First-principles data

[LAK on r²SCAN geometries] underdense amorphous InGaZnO4 of density 5.53 g/cm³, O atom (bonded to 1 Ga and 2 Zn; 3.25 Å from the defect) at an O vacancy holding one H (charge -1; as H on metal; the missing O was bonded to 1 In and 2 Ga; nearest metals Ga at 1.6 Å, In at 2.1 Å, Ga at 2.5 Å, Zn at 3.4 Å and In at 3.5 Å) (remark: such values missed their lab check; a learned potential made the glass; metals trap two of the electrons, and in HSE06 such forms are almost never as stable as charge +1; includes a lasting rearrangement of the glass): oxygen-17 quadrupolar coupling C_Q = 3.90 MHz